Task: estimate the PBEsol on r2SCAN geometries result for slip by 1/2[1$\bar{1}$1] on the (110) plane in AlIr in Pm$\bar{3}$m (3% out-of-plane compression, with work against the resulting constant stress counted in the energy) (remark: not checked against measurements).
Answer: fault energy after the whole slip (relaxed only along the normal) 1805 mJ/m²